Calculated properties

intermetallic Ti6Nb2Mo (P-3m1) by r2SCAN meta-GGA -> net magnetization 0.54 μB per atom
cobalt manganese oxide (CoMn4O8) (R-3m) by r²SCAN+U -> magnetisation μ_0M 0.85 T